DFT results

compound	symmetry	case	functional	remark	γ_surf [J/m^2]
triclinic Hf7ZrO16 (10-1) surface	P1	-	r²SCAN	-	1.45
trigonal Ba2H3I (10-11) surface	P-3m1	-	r2SCAN+rVV10	-	0.43
triclinic Ba3SrSb2O9 (01-1) surface	P-1	-	r²SCAN	may be polar	1.07
CaCu5-type YNi5 (30-31) surface	-	-	r²SCAN	-	2.12
rhombohedral Sr6BiAl(BO3)6 (11-20) surface	R-3	-	r²SCAN	-	0.99
tetragonal KYC8O8 (112) surface	P4/mcc	-	r²SCAN	-	0.49
orthorhombic HfTa3Ga2 (110) surface	Fmm2	-	r²SCAN	-	2.40
monoclinic Na3BiO4 (011) surface	P2/c	-	r²SCAN	-	0.68
hexagonal BaRh3Sn2 (10-10) surface	P6/mmm	same orientation, cut at a different position	r²SCAN	-	1.33
Fe4Pt	I4/mmm	(101) surface	r²SCAN	-	2.27
trigonal FeCo3Al2 (10-10) surface	P-3m1	-	r²SCAN	-	2.63
tetragonal Ti4Ni4Ge7 (100) surface	I4/mmm	ISPIN = 1	GGA-PBEsol	-	1.61
orthorhombic HfVW (211) surface	Imma	-	r²SCAN	-	2.73
hexagonal PF5 (21-31) surface	P63/mmc	-	r2SCAN+rVV10	-	0.12
C49 TiSi2	Cmcm	(151) surface	r²SCAN	-	1.75
triclinic Ca4Ti4O11 (11-2) surface	P1	-	r²SCAN	-	1.17
orthorhombic Ba3WN4 (210) surface	Pbca	-	r²SCAN	-	0.77
trigonal CaAg2Te2 (0001) surface	P-3m1	-	r²SCAN	-	0.34
tetragonal Mg2RuO4 (103) surface	P4122	-	r²SCAN	may be polar	1.61
orthorhombic Y3CoO6 (131) surface	Cmc21	-	r²SCAN	may be polar	1.18
tetragonal Sr4Sb2O (110) surface	I4/mmm	-	r2SCAN+rVV10	perhaps lowered by a distortion	0.49
orthorhombic Mg3V2O8 (130) surface	Cmce	-	r²SCAN	-	0.94
tetragonal Na2MnSnS4 (101) surface	I-4	-	r²SCAN	-	0.42
hexagonal Co3Ni (0001) surface	P63/mmc	-	r²SCAN	-	2.35